Simulation summary

Q: What does DFT (PBEsol) give for antisite disorder in Al3Zr (Pm-3m) (long-range order parameter 0.00, where 1 is ordered and 0 random) (remark: the lattice partly rebuilt itself on relaxing; a cell changed shape, which a film might not allow)?
A: The RMS atomic displacement from lattice sites is 0.59 Å and the largest principal strain against the perfect crystal at equal volume, in any cell, uncertain by up to 2 points is 26.0 %.

Task: estimate the DFT (PBEsol) result for titanium atoms randomly occupying ruthenium lattice sites in ruthenium (Ru) (P6_3/mmc) (3.1 for every 100 atomic sites of the perfect crystal).
Answer: RMS atomic displacement from lattice sites 0.02 Å and largest principal strain against the perfect crystal at equal volume, in any cell, uncertain by up to 2 points 0.1 %

Task: estimate the DFT (PBEsol) result for randomly placed Pt atoms on Ir sites in Ir (Fm-3m) (5.8 per 100 lattice sites).
Answer: RMS atomic displacement from lattice sites 0.02 Å and largest principal strain against the perfect crystal at equal volume, in any cell, uncertain by up to 2 points 0.1 %

Q: What does DFT (PBEsol) give for fluorine atoms randomly occupying nickel lattice sites in nickel monoaluminide (NiAl) (Pm-3m) (24% of Ni sites, equivalent to 11.8 per 100 total lattice sites) (remark: the lattice partly rebuilt itself on relaxing)?
A: The RMS atomic displacement from lattice sites is 0.51 Å and the largest principal strain against the perfect crystal at equal volume, in any cell, uncertain by up to 2 points is 0.5 %.